DFT results

At the LDA (VWN) level, CdCoO2 (P4/mmm) shows a total magnetic moment per atom of 0.75 μ_B/atom.

At the r²SCAN level, Pd₅MnIn₄ (No. 123) (cell parameters taken from Mg₄MnPd₅) (remark: doubtful: two programs disagree under PBEsol) shows a total magnetic moment per atom of 0.43 μ_B/atom.

At the rMS-RPBEl level, CoYF₆ (No. 148) (cell parameters taken from InCoF₆) shows a total magnetic moment per atom of 0.50 μ_B/atom.

According to r²SCAN, RuTi₂ (No. 164) has a total magnetic moment per atom of 0.42 μ_B/atom.

According to r²SCAN, MnCuNaSe₂ (No. 8) (-0.8% (001) biaxial strain) has a total magnetic moment per atom of 0.00 μ_B/atom.

According to HSE06, V₂NiO₆ (No. 65) (cell parameters taken from NiTa₂O₆) has a total magnetic moment per atom of 0.22 μ_B/atom.

At the PBEsol level, NiFe₇ (No. 10) shows a total magnetic moment per atom of 2.09 μ_B/atom.

According to r²SCAN, WCr2PtC (P4/mmm) (+0.5% biaxial strain in the (001) plane) has a total magnetic moment per atom of 0.00 μ_B/atom.

At the LDA level, CuNi₅ (No. 187) shows a total magnetic moment per atom of 0.43 μ_B/atom.

At the HSE06 level, PtMnTe (No. 160) (uniaxially strained by -0.5% along [11̄00]) shows a total magnetic moment per atom of 0.00 μ_B/atom.

According to LDA, CdNi₃ (No. 139) (cell parameters taken from Ni₃Zn) has a total magnetic moment per atom of 0.17 μ_B/atom.

According to HSE12s, Ca2Co2Cu (Immm) (spins parallel) (remark: doubtful: the run may have ended in a false, metastable or unconverged electronic or spin state) has a total magnetic moment per atom of 0.56 μ_B/atom.